Computed values

Q: What does LDA on r2SCAN+rVV10 geometries give for a shorted capacitor of polar (Pca21) HfO2 (111) between Ag(111) electrodes (6 cation planes thick, fcc Ag strained to fit the film, abrupt single-domain model, polarization counted from cubic fluorite) (remark: not checked against measurements; the electrode is strained by up to 7.0%; an electrode reconstructed)?
A: The internal electric field along the film normal (positive along the polarization) is -4.0 MV/cm.